First-principles data

orthorhombic LaMoN3 (Ama2) | DFT-r2SCAN (remark: has imaginary modes) | softest phonon mode frequency (negative if unstable): -18 1/cm | highest lattice vibrational frequency: 956 1/cm | frequency of the highest longitudinal optical (LO) mode at the Γ point: 956 1/cm
orthorhombic SrNiPdO4 (Imma) | r2SCAN+U (remark: has imaginary modes) | softest phonon mode frequency (negative if unstable): -86 1/cm | highest lattice vibrational frequency: 662 1/cm | frequency of the highest longitudinal optical (LO) mode at the Γ point: 662 1/cm
monoclinic Rb2NpO2Br4 (C2/m) | r2SCAN+rVV10 (remark: has imaginary modes) | softest phonon mode frequency (negative if unstable): -9 1/cm | highest lattice vibrational frequency: 960 1/cm | frequency of the highest longitudinal optical (LO) mode at the Γ point: 960 1/cm
monoclinic Sr2CaNbO6 (C2/m) | DFT-r2SCAN (remark: has imaginary modes) | softest phonon mode frequency (negative if unstable): -134 1/cm
FeAl2F9 (P-3m1) | r2SCAN+U (remark: has imaginary modes) | softest phonon mode frequency (negative if unstable): -63 1/cm | highest lattice vibrational frequency: 772 1/cm | frequency of the highest longitudinal optical (LO) mode at the Γ point: 772 1/cm
tetragonal SrIr2As2 (I4/mmm) | DFT-r2SCAN (remark: has imaginary modes) | softest phonon mode frequency (negative if unstable): -15 1/cm | highest lattice vibrational frequency: 265 1/cm
monoclinic BaCuCoF6 (C2) | r2SCAN+U (remark: has imaginary modes) | softest phonon mode frequency (negative if unstable): -38 1/cm | highest lattice vibrational frequency: 511 1/cm | frequency of the highest longitudinal optical (LO) mode at the Γ point: 511 1/cm
monoclinic La2CuPtO6 (C2/m) | DFT-r2SCAN (remark: has imaginary modes) | softest phonon mode frequency (negative if unstable): -61 1/cm | highest lattice vibrational frequency: 648 1/cm | frequency of the highest longitudinal optical (LO) mode at the Γ point: 646 1/cm
tetragonal PbZrO3 (lead zirconium oxide) (P4mm) | DFT-r2SCAN (remark: has imaginary modes) | softest phonon mode frequency (negative if unstable): -77 1/cm | highest lattice vibrational frequency: 806 1/cm | frequency of the highest longitudinal optical (LO) mode at the Γ point: 700 1/cm
orthorhombic PbSn3Te4 (Cmmm) | r2SCAN+rVV10 (remark: has imaginary modes) | softest phonon mode frequency (negative if unstable): -33 1/cm
triclinic BaAgW2O8 (P-1) | DFT-r2SCAN (remark: has imaginary modes) | softest phonon mode frequency (negative if unstable): -18 1/cm | highest lattice vibrational frequency: 933 1/cm | frequency of the highest longitudinal optical (LO) mode at the Γ point: 933 1/cm
trigonal Tl2WO4 (thallium(I) tungstate) (P-3m1) | DFT-r2SCAN (remark: has imaginary modes) | softest phonon mode frequency (negative if unstable): -72 1/cm | highest lattice vibrational frequency: 945 1/cm
orthorhombic RbLaSiS4 (Pnma) | r2SCAN+rVV10 (remark: has imaginary modes) | softest phonon mode frequency (negative if unstable): -41 1/cm | highest lattice vibrational frequency: 588 1/cm | frequency of the highest longitudinal optical (LO) mode at the Γ point: 588 1/cm
TlCr5S8 (C2/m) | DFT-r2SCAN (remark: has imaginary modes) | softest phonon mode frequency (negative if unstable): -21 1/cm | highest lattice vibrational frequency: 388 1/cm | frequency of the highest longitudinal optical (LO) mode at the Γ point: 384 1/cm
orthorhombic CaAg2SiSe4 (I222) | r2SCAN+rVV10 (remark: has imaginary modes) | softest phonon mode frequency (negative if unstable): -38 1/cm | highest lattice vibrational frequency: 430 1/cm | frequency of the highest longitudinal optical (LO) mode at the Γ point: 425 1/cm
monoclinic Sr2TiMoO6 (C2/m) | r2SCAN+U (remark: has imaginary modes) | softest phonon mode frequency (negative if unstable): -45 1/cm | highest lattice vibrational frequency: 814 1/cm
monoclinic Bi3SeS3 (P21/m) | r2SCAN+rVV10 (remark: has imaginary modes) | softest phonon mode frequency (negative if unstable): -69 1/cm | highest lattice vibrational frequency: 287 1/cm
monoclinic K3Sn(HF2)F6 (C2/c) | DFT-r2SCAN (remark: has imaginary modes) | softest phonon mode frequency (negative if unstable): -27 1/cm | highest lattice vibrational frequency: 1698 1/cm | frequency of the highest longitudinal optical (LO) mode at the Γ point: 1698 1/cm
triclinic Ca2CoIrO6 (P-1) | r2SCAN+U (remark: has imaginary modes) | softest phonon mode frequency (negative if unstable): -125 1/cm | highest lattice vibrational frequency: 733 1/cm
orthorhombic ZnNi2O3(O2) (Pmmn) | r2SCAN+U+rVV10 (remark: has imaginary modes) | softest phonon mode frequency (negative if unstable): -334 1/cm
Ba4SrSn5O15 (P4/mmm) | DFT-r2SCAN (remark: has imaginary modes) | softest phonon mode frequency (negative if unstable): -92 1/cm | highest lattice vibrational frequency: 796 1/cm | frequency of the highest longitudinal optical (LO) mode at the Γ point: 796 1/cm
orthorhombic BaCaZnF6 (Imma) | DFT-r2SCAN (remark: has imaginary modes) | softest phonon mode frequency (negative if unstable): -56 1/cm | highest lattice vibrational frequency: 514 1/cm
monoclinic Ag6CuF8 (C2/m) | DFT-r2SCAN (remark: has imaginary modes) | softest phonon mode frequency (negative if unstable): -125 1/cm
orthorhombic Ca2VN3 (Cmce) | DFT-r2SCAN (remark: has imaginary modes) | softest phonon mode frequency (negative if unstable): -82 1/cm | highest lattice vibrational frequency: 997 1/cm
Dion–Jacobson RbSr2Nb3O10 | DFT-r2SCAN (remark: has imaginary modes) | softest phonon mode frequency (negative if unstable): -178 1/cm | highest lattice vibrational frequency: 947 1/cm
ZnTa2O6 (C2/m) | DFT-r2SCAN (remark: has imaginary modes) | softest phonon mode frequency (negative if unstable): -114 1/cm | highest lattice vibrational frequency: 901 1/cm | frequency of the highest longitudinal optical (LO) mode at the Γ point: 901 1/cm
Ta7Ir6B8 (P6/m) | DFT-r2SCAN (remark: has imaginary modes) | softest phonon mode frequency (negative if unstable): -110 1/cm | highest lattice vibrational frequency: 715 1/cm
Ba2LaAuO6 (Fm-3m) | DFT-r2SCAN (remark: has imaginary modes) | softest phonon mode frequency (negative if unstable): -74 1/cm | highest lattice vibrational frequency: 737 1/cm | frequency of the highest longitudinal optical (LO) mode at the Γ point: 705 1/cm
Y2MoSiO8 (I-4) | DFT-r2SCAN (remark: has imaginary modes) | softest phonon mode frequency (negative if unstable): -49 1/cm | highest lattice vibrational frequency: 943 1/cm | frequency of the highest longitudinal optical (LO) mode at the Γ point: 943 1/cm
monoclinic Cu2ZrS3 (C2/m) | DFT-r2SCAN (remark: has imaginary modes) | softest phonon mode frequency (negative if unstable): -37 1/cm | highest lattice vibrational frequency: 376 1/cm | frequency of the highest longitudinal optical (LO) mode at the Γ point: 369 1/cm
Rb2NbO3F (I4mm) | DFT-r2SCAN (remark: has imaginary modes) | softest phonon mode frequency (negative if unstable): -92 1/cm | highest lattice vibrational frequency: 854 1/cm | frequency of the highest longitudinal optical (LO) mode at the Γ point: 844 1/cm
orthorhombic Rb2HfSe3 (Cmcm) | r2SCAN+rVV10 (remark: has imaginary modes) | softest phonon mode frequency (negative if unstable): -20 1/cm | highest lattice vibrational frequency: 278 1/cm | frequency of the highest longitudinal optical (LO) mode at the Γ point: 278 1/cm